Calculated properties

PBEsol gives Li$_\text{Ag}$ (13-fold site) in Al$_{4}$Cu$_{3}$Ag$_{2}$Ti (#8) (1 in every 6 substituted) a density of states within about 0.4 eV of the Fermi level of 0.504 states/eV per atom.
r2SCAN+rVV10 predicts that Ni$_\text{Fe}$ (9-fold site) in Fe$_{5}$HfB$_{2}$ (#71) (1 in every 15 substituted) has a density of states within about 0.4 eV of the Fermi level of 0.457 states/eV per atom, a spin polarisation near the Fermi level of -17.40 %, a net spin moment of the cell of 30.43 μB and a largest spin moment on one atom of 2.441 μB.
r2SCAN+SOC gives neutral Cu$_\text{In}$ (next to 12 Cu and 4 In) in In$_{3}$Cu$_{8}$Hf (#1) (36-atom supercell) a density of states within about 0.4 eV of the Fermi level of 0.235 states/eV per atom.
PBEsol gives Re substituting for Sn in Au5Sn (R32) (1 in 4) a density of states within about 0.4 eV of the Fermi level of 0.437 states/eV per atom.
r2SCAN gives Al$_\text{Si}$ in Co$_{2}$ErSi$_{2}$ (#139) (25% Al doping) (remark: doubtful: the cell isn't fully relaxed) a density of states within about 0.4 eV of the Fermi level of 0.616 states/eV per atom, a spin polarisation near the Fermi level of -28.23 %, a net spin moment of the cell of 5.77 μB and a largest spin moment on one atom of 2.931 μB.
PBEsol gives O$_\text{B}$ in YbB$_{2}$ (#191) (1 in every 36 substituted) a density of states within about 0.4 eV of the Fermi level of 2.937 states/eV per atom.
HSE12s gives Ga substituting for Al (site 3 of 4) in Ru4Cu3Al7 (P4/mmm) (14.3% Ga) a density of states within about 0.4 eV of the Fermi level of 0.227 states/eV per atom.
MS-B86bl gives Heusler Co$_{2}$MnSi a density of states within about 0.4 eV of the Fermi level of 0.308 states/eV per atom, a spin polarisation near the Fermi level of 97.84 % and a largest spin moment on one atom of 3.052 μB. Measurements on it find an ordered moment of 3.6 μB (L21, for Mn).
LDA predicts that Hf2Al2Si2C5 (R3m) has a density of states within about 0.4 eV of the Fermi level of 0.156 states/eV per atom.
SOGGA gives neutral N$_\text{i}$ in ZrPS (#12) (30-atom supercell) a density of states within about 0.4 eV of the Fermi level of 0.166 states/eV per atom.
SOGGA predicts that S$_\text{C}$ in TiHf$_{4}$C$_{2}$N$_{3}$ (#71) (1 in every 6 substituted) has a density of states within about 0.4 eV of the Fermi level of 0.330 states/eV per atom.
AM05 predicts that ZrTi$_{2}$HfO (#123) has a density of states within about 0.4 eV of the Fermi level of 0.928 states/eV per atom.
PBEsol predicts that B$_\text{P}$ (4-fold site) in Pt$_{7}$MnSr$_{2}$P$_{3}$ (#22) (1 in every 6 substituted) has a density of states within about 0.4 eV of the Fermi level of 0.447 states/eV per atom, a spin polarisation near the Fermi level of 8.34 %, a net spin moment of the cell of 9.159 μB and a largest spin moment on one atom of 4.060 μB.
r2SCAN gives neutral Cu$_\text{Si}$ in InCu$_{6}$Si (#25) (32-atom supercell) a density of states within about 0.4 eV of the Fermi level of 0.287 states/eV per atom.
r2SCAN gives Pd$_{4}$Pt$_{5}$IrSi$_{5}$ (#5) (mid pair) a density of states within about 0.4 eV of the Fermi level of 0.320 states/eV per atom.
MS1 gives Zn$_\text{Mn}$ in AlB2-type MnB$_{2}$ (1 in every 8 substituted) a density of states within about 0.4 eV of the Fermi level of 0.172 states/eV per atom, a spin polarisation near the Fermi level of -3.03 %, a net spin moment of the cell of 4.431 μB and a largest spin moment on one atom of 3.290 μB.
HISS gives Au$_{2}$Nb (#139) a density of states within about 0.4 eV of the Fermi level of 0.535 states/eV per atom.
SG4 predicts that neutral V$_\text{Zr}$ in Nb$_{5}$Zr$_{2}$C$_{3}$ (#166) (40-atom supercell) has a density of states within about 0.4 eV of the Fermi level of 0.761 states/eV per atom.
TM predicts that W$_{2}$Ta$_{2}$Zr$_{3}$HfSi$_{4}$ (#6) has a density of states within about 0.4 eV of the Fermi level of 0.293 states/eV per atom.
HISS+SOC gives neutral O$_\text{i}$ in InLa$_{3}$O$_{3}$ (#12) (28-atom supercell) (remark: doubtful: the cell may not be fully relaxed) a density of states within about 0.4 eV of the Fermi level of 0.249 states/eV per atom.
PBEsol gives Pb$_\text{Sn}$ (site 3 of 4) in ordered Sn$_{0.25}$Ge$_{0.6875}$Si$_{0.0625}$ (#156) (1 in every 12 substituted) a density of states within about 0.4 eV of the Fermi level of 0.175 states/eV per atom.
HSE06 gives Ge$_\text{Al}$ (next to 8 Al and 4 V) in Al$_{2}$V (#70) (1 in every 32 substituted) a density of states within about 0.4 eV of the Fermi level of 0.304 states/eV per atom.
HSE06 gives neutral V$_\text{Ir}$ in AgIrBa$_{2}$N (#123) (30-atom supercell) a density of states within about 0.4 eV of the Fermi level of 0.408 states/eV per atom.
GFN1-xTB (tight binding) predicts that Sn$_\text{Ti}$ (site 2 of 3) in Ti$_{2}$S$_{3}$ (#148) (1 in every 12 substituted) has a density of states within about 0.4 eV of the Fermi level of 2.390 states/eV per atom.